Computed values

| Compound | Space group | Theory | Re ε_r at 633 nm wavelength | ε_2 at 633 nm |
|---|---|---|---|---|
| tetragonal TiCoIrGe | #119 | r²SCAN | 13 | 29 |